First-principles data

Q: What does RPBE give for Sr2PbTiO6 (I4/m, no. 87) (remark: doubtful: it includes the strain energy of another functional's geometry)?
A: The energy relative to the P4/mmm structure is -58.39 meV/atom.

Task: estimate the MEAM (force field) result for NiCu (P-6m2).
Answer: energy relative to the P4/mmm structure 8.52 meV/atom

Q: What does rigid-ion Morse (force field) give for ordered Ca0.5Ba0.5ZrO3 (P4mm, no. 99)?
A: The energy relative to the P4/mmm structure is 0.00 meV/atom.

Q: What does PBEsol+U give for ordered SrZr0.5Ti0.5O3 (Pmm2, no. 25)?
A: The energy relative to the P4/mmm structure is 0.00 meV/atom.

Task: estimate the EAM (force field) result for NiPt (R-3m, no. 166).
Answer: energy relative to the P4/mmm structure 38.63 meV/atom

Q: What does PBE give for ordered BaZr0.5Ti0.5O3 (P4mm, no. 99)?
A: The energy relative to the P4/mmm structure is -0.02 meV/atom.

Task: estimate the MACE-MPA-0 (machine-learned potential) result for Pb2SnTiO6 (R3m, no. 160).
Answer: energy relative to the P4/mmm structure -16.51 meV/atom